AcCuOsO<sub>6</sub> [P1] by DFT-r2SCAN -> conduction-band effective mass at 12° from the a axis 2.0 m_0, m<sub>e</sub>* at 14° from the ab-plane normal 4.6 m_0
Rb<sub>2</sub>TcI<sub>5</sub>Br [I4mm] by r2SCAN+rVV10 -> electron effective mass in the ab plane 1.9 m_0, effective mass of electrons along the crystallographic c axis 1.0 m_0
Tl<sub>4</sub>WO<sub>5</sub> [I4/m] by DFT-r2SCAN -> electron effective mass in the ab plane 1.1 m_0, effective mass of electrons along the crystallographic c axis 0.68 m_0
K<sub>2</sub>Ni<sub>3</sub>Se<sub>4</sub> [Fddd] by DFT-r2SCAN -> effective mass of electrons along the crystallographic c axis 0.96 m_0, effective mass of electrons along the crystallographic b axis 0.97 m_0, m<sub>e</sub>*[100] 1.6 m_0